Simulation summary

Q: What does PET-OMAD-S (machine-learned potential) give for ordered GaP0.5As0.5 (F-43m, cubic)?
A: The energy relative to the P-4m2 order is 1.690 meV/atom.

Task: estimate the WC result for ordered Zr0.25Hf0.75O2 (I-42d, tetragonal) (remark: doubtful: it includes the strain energy of another functional's geometry).
Answer: energy relative to the P-4m2 order 0.297 meV/atom

Q: What does LDA give for CuPt-ordered Al0.5Ga0.5As (remark: doubtful: it includes the strain energy of another functional's geometry)?
A: The energy relative to the P-4m2 order is -1.203 meV/atom.

Q: What does GGA-PBEsol give for CuPt-ordered InGaSb2 (R3m)?
A: The energy relative to the P-4m2 order is 6.074 meV/atom.

Q: What does rev-vdW-DF2 give for ordered Hg0.5Cd0.5Te (R3m, rhombohedral)?
A: The energy relative to the P-4m2 order is -0.885 meV/atom.

Q: What does GGA-PBEsol give for Ga2PN (P-4m2, tetragonal) (atomic ordering with P222 symmetry)?
A: The energy relative to the P-4m2 order is -0.030 meV/atom.

Q: What does PET-OMat-S (machine-learned potential) give for GaAlSb2 (R3m)?
A: The energy relative to the P-4m2 order is -0.728 meV/atom.

Q: What does GGA-PBEsol give for MgZnO2 (F-43m)?
A: The energy relative to the P-4m2 order is 2.456 meV/atom.

Q: What does HSE06 give for ordered Zr0.75Hf0.25O2 (C2/c, monoclinic) (remark: doubtful: it includes the strain energy of another functional's geometry)?
A: The energy relative to the P-4m2 order is -0.347 meV/atom.

Task: estimate the GGA-PBE result for CdZnS2 (Ima2).
Answer: energy relative to the P-4m2 order 7.716 meV/atom

Task: estimate the PET-OMAD-S (machine-learned potential) result for ordered AlP0.5As0.5 (R3m, rhombohedral).
Answer: energy relative to the P-4m2 order 1.521 meV/atom

Q: What does GGA-PBEsol give for TiSi3O8 (I-42d, tetragonal) (atomic ordering with I-4 symmetry)?
A: The energy relative to the P-4m2 order is -12.74 meV/atom.